When Zr2TeSe3 (Cm) is calculated with PBEsol, the avg. distance from Te to its 6 NNs is 2.939 angstrom and the avg. distance from Se to its 6 NNs is 2.912 angstrom.

When the point defect Pt(Pd) in PdFeLa2O6 (R-3) (1 out of 4) is calculated with r2SCAN (remark: not the ground state; doubtful), the energy of substitution is -0.2 eV.

We ran PBEsol on Ga3Al5In4P6As6 (P1) and found that its electron band mass is 0.13 m_e.

We ran PBEsol+DMFT on the point defect Sb(Mg) in VMgO3 (Cmcm) (dopant: Sb, 25%) and found that its largest local d moment surviving at long times in the paramagnet is 1.892 Bohr magnetons and its largest unscreened (instantaneous) d-shell local moment is 2.142 Bohr magnetons.

When Ag2SrS2 (P-3m1) is calculated with LAK, the electron band mass is 0.23 m_e.

We ran HSE06 on the (100) surface of CaAl2Se4 (I422) (11.2 Å film) and found that its γ_surf is 0.1 J/m^2.

We ran r2SCAN+rVV10 on the point defect Cr(Zr) in cubic perovskite BZO (1 out of 8) and found that its total spin magnetic moment of the cell is 2 Bohr magnetons and its max. atomic spin moment ms is 1.939 Bohr magnetons.

We ran r2SCAN on Pd2TeSe6 (P-31m) and found that its length of lattice vector a is 6.637 angstrom and its c-axis length is 5.178 angstrom.

When the neutral point defect Ag(i) in ZnN6 (P1) (cell size N_atoms = 28) is calculated with r2SCAN+D3(BJ)-ATM, the total spin magnetic moment of the cell is 1 Bohr magnetons and the max. atomic spin moment ms is 0.125 Bohr magnetons.

When RuTi5 (P63/mmc) is calculated with PET-OMat-S (machine-learned potential), the C44 is 45.01 GPa, the polycrystalline Poisson's ratio ν (Hill average) is 0.334, the speed of sound (longitudinal, polycrystalline) is 5.785 km s⁻¹, the polycrystalline transverse sound velocity is 2.889 km s⁻¹ and the Debye temperature from elastic constants is 377.4 K.

We ran HSE06 on a (110)-oriented surface of W3Nb (Fm-3m) (6.7 Å thin film) and found that its calculated VBM–CBM gap is 0.0 eV.

When the (010) surface of AgZnGaSe3 (Cm) (4.0 Å film) is calculated with PBEsol, the electron affinity is 3.7 eV.

We ran BEEF-vdW on the point defect Sn(Co) in Co3CrMg2S8 (R-3m) (1 out of 6) (remark: not the ground state; doubtful: it includes the strain energy of another functional's geometry) and found that its energy of substitution is 0.2 eV.

When a (001)-oriented surface of In2AuYb (Cmcm) (15.0 Å thin film) is calculated with PBEsol, the WF is 4.0 eV.

We ran MACE-MPA-0 (machine-learned potential) on In2Cd2O5 (R3m) and found that its average volume per atom is 15 Å3/atom.

When a (010)-oriented surface of MoNbTaP3 (Cm) (8.2 Å thin film) is calculated with PBEsol, the calculated VBM–CBM gap is 0.0 eV.

We ran rVV10 on a 2D sheet of SnVS4 (C2/m) (2L) and found that its nearest-neighbor distance averaged over all atoms is 2.411 angstrom, its separation of the outermost nuclei along the surface normal is 8.592 angstrom and its average interlayer spacing is 5.637 angstrom.

We ran EV93 on a 2D sheet of Mo2Se3Te (P2/m) (3L) (remark: doubtful) and found that its ionization potential is 4.7 eV.

We ran PET-OMat-S (machine-learned potential) on a (100)-oriented surface of SnNi2Pu2 (P4/mbm) (3.5 Å thin film) (remark: not the ground state) and found that its γ_surf is 1.3 J/m^2.

We ran MACE-MPA-0 (machine-learned potential) on a (11-20)-oriented surface of PdSrAs (P63/mmc) (4.2 Å thin film) and found that its γ_surf is 0.9 J/m^2.

We ran MACE-MPA-0 (machine-learned potential) on Pd2Y7Se2 (Imm2) (remark: without LO-TO splitting) and found that its highest-frequency Γ mode without LO–TO splitting is 154 cm-1.

We ran HSE06 on MnMgP (P4/nmm) and found that its density of electronic states g(E) within roughly 0.2 eV on either side of the Fermi level is 0.194 states/eV per atom, its spin polarization near the Fermi level is -38.92 % and its max. atomic spin moment ms is 3.721 Bohr magnetons.

We ran PBEsol on Ga substituting for Zn (site 1 of 2) in ZnTe (Pmmn) (1 in 12) and found that its energy of substitution is 0.9 eV.

We ran mBEEF on a (0001)-oriented surface of Ru3V (P63/mmc) (4.2 Å thin film) and found that its WF is 4.7 eV.

When Ga4Pd3CuY3 (Imm2) is calculated with PET-MAD-S 1.6 (machine-learned potential), the average volume per atom is 19 Å3/atom.

When PdSr2 (Pnma) is calculated with LDA (remark: doubtful: it includes the strain energy of another functional's geometry), the ΔEf is -0.5 eV/atom.

We ran PET-OMat-S (machine-learned potential) on the point defect Ge(P) in chalcopyrite magnesium silicon phosphide (1 out of 20) and found that its energy of substitution is 1.7 eV.

When the neutral point defect V(Te) (site 7 of 10) in Zn8CdMgTe10 (P1) (40-atom cell, chemical potentials of the pure elements) is calculated with LDA (remark: doubtful: it includes the strain energy of another functional's geometry), the E_f is 3.4 eV.

We ran r2SCAN+SOC on the (100) surface of ZrRhCuSi2 (I-4m2) (7.5 Å film) and found that its calculated VBM–CBM gap is 0.0 eV.

When Te substituting for Ca in rock-salt CaO (Fm-3m) (1 in 16) is calculated with r2SCAN (remark: doubtful: the run may have ended in a false, metastable or unconverged electronic or spin state), the total spin magnetic moment of the cell is 2 Bohr magnetons and the max. atomic spin moment ms is 0.535 Bohr magnetons.

In experiments on CdSiP2 (I-42d), the band gap is 2.1 eV (single crystal). We ran PBEsol on cadmium silicon phosphide chalcopyrite and found that its calculated widest gap in the density of states around EF is 1.230 eV and its calculated E_LUMO − E_HOMO is 1.230 eV.

We ran HSE06 on ZrTi6Sb6 (P6/mmm) and found that its calculated VBM–CBM gap is 0.0 eV.